First-principles data

Calculations on a Cl atom (in BCl2; bonded to B; one of 2 alike) of the adsorbed product of the step Si-H* + BCl3 → Si-BCl2* + HCl on silicon (100) surface in the 2×1 reconstruction with one hydrogen atom bonded to each dimer atom (areal coverage of 0.85 per square nanometer) with PBEsol ΔSCF on r2SCAN+rVV10 geometries (remark: its lab check passed, but had no case like this; the product may have lower forms) yield a Cl 2p3/2 core-electron binding energy (CEBE) from the adsorbate-free substrate's vacuum level on a scale anchored to one measured line of 204.65 eV.